Computed values

At the r²SCAN+rVV10//rev-vdW-DF2 level, the bond scission of adsorbed CH₃OH that gives CH₃* and OH* on the Si-terminated (101̄2) surface of NbSi₂ (remark: not checked against measurements) shows a reaction energy E_rxn, non-interacting separate adsorbates of -2.15 eV.
According to r²SCAN with spin–orbit coupling, hexagonal close-packed elemental ruthenium (r²SCAN geometry) has a G/A (ballistic) across (0001) of 1.66 ×10¹⁵ S/m², a G/A (ballistic) across (101̄0) of 1.41 ×10¹⁵ S/m², a G/A (ballistic) across (112̄0) of 1.46 ×10¹⁵ S/m² and a G/A (ballistic) across (101̄1) of 1.61 ×10¹⁵ S/m².
According to r²SCAN+rVV10, Ru(EtCp)2 adsorbed on bare RuAl(110) (non-dissociative adsorption, θ = 1.00 nm⁻²) (remark: this method missed its lab check; partly dissociated, with a bond stretched by over 18%; at best metastable, as a reacted form is lower in r2SCAN+rVV10) has an adsorption energy, defined as E(adsorbate/surface) − E(surface) − E(free adsorbate) of -1.92 eV.
At the rev-vdW-DF2 level, the band of the Ge-H stretch of GeH2 bonded to two Si (the higher in wavenumber of 2 such; one mode per cell) at the reacting site before the step H* + H* → H2(g) (with one atom from each of two neighbouring top atoms that aren't dimerised (SiH-H and GeH-H); each site atom also has an outer H) on H-covered Si(001)-2×1 (2.4 nm² cell) shows a harmonic frequency ω of 2038 cm⁻¹.
According to PBE0-D3(BJ)//ωB97X-D3(BJ), gaseous ZnF (name: zinc monofluoride) (remark: not checked against measurements) has a vertical ionisation energy (VIE) of 9.60 eV, an IE_ad of 9.50 eV, a vertical electron affinity (VEA) of 1.76 eV, an electron affinity E(optimized neutral) − E(optimized anion) of 1.88 eV and an anion VDE of 2.06 eV.
At the LAK + Boltzmann transport with a constant mean free path level, tetragonal Au₃Cd₅ [I4/mcm] (r²SCAN geometry) (remark: the same calculation in r2SCAN missed its lab check) shows a nH(295 K) from the magnitude of the mean Hall coefficient of 1.04 ×10²² cm⁻³ and a Hall mobility per nanometre of carrier mean free path (T = 295 K) of 2.64 cm²/Vs.
At the HSE06 level, interstitial N in beta-Si3N4 [P63/m] (charge 0, spin 1/2, about Cs symmetry, nucleus: Si with 4 N at 1.68 to 1.71 Å, 1.68 Å from the atom with the most spin) (remark: the isotropic part lacks core polarization) shows a smallest-magnitude principal value of the ²⁹Si hyperfine tensor of 15.4 MHz, a ²⁹Si A-tensor principal component of second-largest magnitude of 17.7 MHz and a largest-magnitude principal component of A(²⁹Si) of 19.8 MHz.
According to r²SCAN+rVV10//rev-vdW-DF2, TiCp2 adsorbed on Si-terminated C54-TiSi2(111) (remark: the same calculation in rev-vdW-DF2 missed its lab check) has a formation energy E_f with respect to solid titanium and gaseous CH₄ and H₂ of 10.32 eV.